Within r2SCAN+rVV10, NaSi2P5 (C2/m) is found to have a volume of 21.8 Å³/atom.
Be3Te4Zn (I-42m) was studied in r2SCAN, where its ΔEf equals -0.48 eV per atom.
CsMg2SbH2 (P-3m1) was studied in r2SCAN+rVV10, where its calculated E_gap equals 1.96 eV.
Within r2SCAN+D4, ClF2NO (P21/m) is found to have a net magnetic moment μ of 0.00 μB per atom.